DFT results

rev-vdW-DF2 predicts that a film, in (11-20) orientation, of S1 Sc2 Si1 (parent-cubic {110} orientation, with a thickness of about 7 Å) has a density of states within about 0.2 eV of the Fermi level of 0.546 states/eV per atom.

HSE06 predicts that the (001) surface of MnTiF6 (Fm-3m) (11.9 Å film) has an electron affinity of 4.5 eV.

HSE06 predicts that Ge2 Si1 Ti6 (#157) has a density of states within about 0.4 eV of the Fermi level of 0.433 states/eV per atom.

HSE06+D3 predicts that a freestanding sheet of Pb1 Te2 Zn1 (#160) (2-layer-thick film) (remark: doubtful) has an ionization potential of 5.6 eV.